Simulation summary

Q: What does HSE06-D3(BJ)//r2SCAN+rVV10 give for the etch step Cl2(g) → Cl (near the surface, with no covalent bond to it) + Cl (on a further Si), with none of the surface's bonds parted (the first reaction of Cl2 near the Si-Ge back bond of (*Ge)SiCl3; once the site has reacted with 2 Cl2; Ge in place of three of the site's Si neighbours) on dimer-reconstructed Si(100)-(2×1) surface with each dimer atom capped by one Cl (surface unit cell of 1.18 nm²) (remark: r2SCAN+rVV10 missed its lab check on barriers; a higher saddle may lie on the way; another bond may react more easily; includes the strain of a crowded layer; the product is barely a minimum)?
A: The reverse activation energy is 0.07 eV.

Q: What does r2SCAN+rVV10 give for the etch step (*O)2SiF2 + Cl2(g) → (*O)SiClF2 + *OCl (Cl2 breaking the Si-O back bond) on (0001)-oriented α-quartz (SiO2) with 9.7 × 10¹⁴ geminal surface hydroxyls per cm² (1.44 nm² supercell) (remark: this method missed its lab check on barriers; a ligand bridges two atoms, which the equation doesn't show; a lower path may exist)?
A: The reverse activation energy is 0.41 eV.